DFT results

compound & space group & functional & remark & K$_0$ [GPa] & experiment \\
\hline
ordered CuHf$_{1.5}$Zr$_{0.5}$ & #8 & SevenNet-l3i5 (machine-learned potential) & doubtful: it relaxed to a cell whose proportions differ from the given one's by over 8% & 98 & - \\
ordered In$_{0.75}$Ga$_{0.25}$Se$_{0.75}$S$_{0.25}$ & #6 & PET-OMat-S+D3(BJ) (machine-learned potential) & - & 27 & - \\
D03 WTa$_3$ & #225 & EAM (force field) & - & 218 & - \\
beta-SiC & - & DFT (PBEsol) & - & 223 & bulk modulus 227 GPa (3C, Raman) \\
MoHfN$_2$ & #187 & PET-OMAD-S (machine-learned potential) & - & 285 & - \\
Ga$_2$In$_4$As$_3$P$_3$ & #1 & MACE-MPA-0 (machine-learned potential) & - & 62 & - \\
ScTaRu2Si2 & Pmn21 & PET-OMat-S (machine-learned potential) & - & 193 & - \\
CuAu$_6$ & #166 & PET-MAD-S 1.6 (machine-learned potential) & - & 123 & - \\